* TiS₂ (space group Pa-3): PET-OMat-S (machine-learned potential) (remark: doubtful: it includes the strain energy of another functional's geometry) ΔE vs. 1T structure 314.0 meV per atom